DFT results

rutile TiO2 [P42/mnm], Mg on Ti's site next to interstitial H
functional: HSE06
remark: sensitive to the host's soft mode; the host may rearrange around Mg_Ti–H_i(+1)
binding energy (positive if they attract) (Mg_Ti(0) + H_i(+1) → Mg_Ti–H_i(+1)): 0.30 eV

orthorhombic Hf1 O2 [Pca2₁, orthorhombic], nearest-neighbor Sc_Hf–Al_Hf pair
functional: PBE0
binding energy (positive if they attract) (Al_Hf(-1) + Sc_Hf(-1) → Al_Hf–Sc_Hf(-2)): -0.08 eV

wurtzite ZnO, nearest-neighbor Hᵢ–Cu_Zn pair
functional: HSE06
binding energy (positive if they attract) (Fermi level at the valence band's top): 0.26 eV
binding energy (positive if they attract) (Fermi level at mid-gap): 0.46 eV
binding energy (positive if they attract) (Fermi level at the conduction band's bottom): 1.29 eV
binding energy (positive if they attract) (between neutral defects): 1.29 eV

monoclinic ZrO2 [P21/c], Ga on Zr's site next to Ti on Zr's site
functional: PBE0
remark: the host may rearrange around Ga_Zr–Ti_Zr(+2); the host may rearrange around Ga_Zr(+1)
binding energy (positive if they attract) (Ga_Zr(+1) + Ti_Zr(+1) → Ga_Zr–Ti_Zr(+2)): 0.22 eV

alpha-quartz SiO₂ [P3₂21, trigonal], nearest-neighbor Ga_Si–Al_Si pair
functional: HSE06
binding energy (positive if they attract) (Al_Si(0) + Ga_Si(0) → Al_Si–Ga_Si(0)): 0.59 eV
binding energy (positive if they attract) (Al_Si(-1) + Ga_Si(0) → Al_Si–Ga_Si(-1)): 0.71 eV
binding energy (positive if they attract) (Al_Si(-1) + Ga_Si(-1) → Al_Si–Ga_Si(-2)): -1.30 eV

beta-Si₃N₄ [P6₃/m, hexagonal], nearest-neighbor B_Si–Al_Si pair
functional: HSE06
binding energy (positive if they attract) (Fermi level at mid-gap): -0.56 eV
binding energy (positive if they attract) (Fermi level at the conduction band's bottom): -0.56 eV
binding energy (positive if they attract) (between neutral defects): 0.84 eV

wurtzite GaN [P6₃mc, hexagonal], nearest-neighbor V_N–S_N pair
functional: HSE06
binding energy (positive if they attract) (S_N(+1) + v_N(+1) → S_N–v_N(+2)): -0.18 eV
binding energy (positive if they attract) (S_N(+1) + v_N(0) → S_N–v_N(+1)): 0.53 eV
binding energy (positive if they attract) (S_N(+1) + v_N(-1) → S_N–v_N(0)): 1.21 eV

monoclinic Ga₂O₃, nearest-neighbor Ti_Ga–C_O pair
functional: r2SCAN
binding energy (positive if they attract) (C_O(0) + Ti_Ga(+1) → C_O–Ti_Ga(+1)): -0.02 eV
binding energy (positive if they attract) (C_O(-1) + Ti_Ga(0) → C_O–Ti_Ga(-1)): 0.92 eV